DFT results

formula  space group  system  theory  remark  specific surface energy [J/m^2]
V₂CoNi₂Si₄  P3m1, No. 156  (112̄0) surface, 7.5 Å slab  r2SCAN+rVV10  doubtful: it includes the strain energy of another functional's geometry  2.0
PbSnO₃ (lead metastannate)  R3̄, No. 148  (112̄0) surface, 10.9 Å slab  HSE12s+SOC  doubtful: it includes the strain energy of another functional's geometry  0.7
InGa₂AlS₆  C2/c, No. 15  (001) surface, 12.4 Å slab  DFT-r2SCAN  -  0.5
In3Se2  Fdd2  (100) surface, 9.1 Å film  DFT-PBEsol  -  0.4
Nb₂VW  Fm3̄m, No. 225  (110) surface, 9.0 Å slab  DFT-r2SCAN  -  2.6
RuNi₄Al₅  P4/m, No. 83  (110) surface, 13.6 Å slab  DFT (LDA)  doubtful: it includes the strain energy of another functional's geometry  2.6
IrRh₈  I4/mmm, No. 139  (001) surface, 3.8 Å slab  DFT-r2SCAN  -  2.7
In₄AlP₂Sb₃  Imm2, No. 44  (010) surface, 4.4 Å slab  DFT-HSE06  -  0.4
Au₇Cu₂  P6̄2m, No. 189  (101̄0) surface, 20.0 Å slab  BEEF-vdW  doubtful: it includes the strain energy of another functional's geometry  0.9
YScGa  P4/nmm, No. 129  (100) surface, 8.5 Å slab  DFT (LDA)  doubtful: it includes the strain energy of another functional's geometry  1.4
Ca₄Ga₂Al  R3̄m, No. 166  (101̄1) surface, 4.4 Å slab  DFT-PBEsol  -  0.8
FrLuSe₂  R3̄m, No. 166  (112̄0) surface, 4.1 Å slab  DFT-PBEsol  -  0.3
Y₂Zn₂Al  P4/mbm, No. 127  (100) surface, 6.9 Å slab  PET-MAD-S 1.6 (machine-learned potential)  -  1.3
Ca₄PtAu  P4/mmm, No. 123  (101) surface, 8.1 Å slab  DFT-HSE06  doubtful: it includes the strain energy of another functional's geometry  0.4
SrYCuSe₃  P2₁/m, No. 11  (010) surface, 8.1 Å slab  DFT-HSE06  -  0.7
SrCuGaN  P4/nmm, No. 129  (100) surface, 11.2 Å slab  OFR2  doubtful: it includes the strain energy of another functional's geometry  1.0
Sr₂AlBiO₆  I4/m, No. 87  (100) surface, 8.3 Å slab  DFT (LDA)  doubtful: it includes the strain energy of another functional's geometry  1.5
HgZnSeTe  Pmn21  (010) surface, 8.7 Å film  r2SCAN+SOC  -  0.2
Mg₂Pd₃Sb  P3̄m1, No. 164  (112̄0) surface, 6.8 Å slab  DFT-HSE06  doubtful: it includes the strain energy of another functional's geometry  0.9
CdZn3S2Se2  Cm  (010) surface, 7.9 Å film  r2SCAN+D4  -  0.5
GaTaO₄ (gallium orthotantalate)  C2/m, No. 12  (100) surface, 18.0 Å slab  DFT-PBEsol  -  1.9
BeTlBr₃  C2/m, No. 12  (001) surface, 16.3 Å slab  r2SCAN+rVV10  -  0.1
Mg2NbIr  F-43m  (110) surface, 4.5 Å film  DFT-r2SCAN  -  1.5
MgIrZn₂  I4/mmm, No. 139  (100) surface, 3.8 Å slab  r2SCAN+SOC  doubtful: it includes the strain energy of another functional's geometry  1.2